Within r2SCAN-D4//ωB97X-D3(BJ), the gas-phase dissociative ionization e⁻ + ZrCpMe2 → ZrMe2⁺ + Cp + 2 e⁻ (remark: not checked against measurements) is found to have a thermodynamic threshold energy at 0 K of 10.51 eV.

the gas-phase dissociative electron attachment e⁻ + HfO(OH) → Hf(OH)⁻ + O was studied in ωB97M-V//ωB97X-D3(BJ) (remark: not checked against measurements; an electronic state is unsure), where its thermodynamic threshold energy at 0 K equals 7.32 eV.

the gas-phase dissociative ionization e⁻ + TaCl2(OMe) → TaCl2 + OCH3⁺ (rearranged) + 2 e⁻ was studied in PBE0-D3(BJ)//ωB97X-D3(BJ) (remark: not checked against measurements; a ground state's spin is unsure), where its thermodynamic threshold energy at 0 K equals 12.19 eV.

Cl-atom loss on electron ionization of gaseous SiCl2(PH3) (products: SiCl(PH3)⁺ + Cl + 2 e⁻) was studied in CCSD(T)//ωB97X-D3(BJ) (remark: not checked against measurements), where its thermodynamic threshold energy at 0 K equals 10.69 eV.

Within PBE0-D3(BJ)//ωB97X-D3(BJ), the gas-phase dissociative ionization e⁻ + Cu(PMe3) → Cu⁺ + PMe3 + 2 e⁻ (remark: not checked against measurements) is found to have a thermodynamic threshold energy at 0 K of 8.86 eV.

the gas-phase dissociative ionization e⁻ + TiF4(NHMe2) → TiF4 + HNMe2⁺ + 2 e⁻ was studied in B2GP-PLYP-D3(BJ)//ωB97X-D3(BJ) (remark: not checked against measurements), where its thermodynamic threshold energy at 0 K equals 9.18 eV.

Within B2GP-PLYP-D3(BJ)//ωB97X-D3(BJ), electron-impact ion-pair formation from gas-phase PbOF2 giving PbF2⁺ and O⁻ (remark: not checked against measurements) is found to have a thermodynamic threshold energy at 0 K of 10.58 eV.

Within ωB97M-V//ωB97X-D3(BJ), the gas-phase ion-pair formation e⁻ + SF3Cl → SF3⁺ + Cl⁻ + e⁻ (remark: not checked against measurements) is found to have a thermodynamic threshold energy at 0 K of 7.08 eV.